We ran WC on a (001)-oriented surface of bct Sn (#139) (6.7 Å thick film) (remark: doubtful: it includes the strain energy of another functional's geometry) and found that its E_surf is 0.4 J m-2. Experimentally, Sn (I41/amd) has a mean surface energy of 0.685 J/m² (solid-vapour, at the melting point).
When a (11-20)-oriented surface of SrPtAs (#187) (10.6 Å thick film) is calculated with HSEsol (remark: doubtful: it includes the strain energy of another functional's geometry), the E_surf is 1.0 J m-2.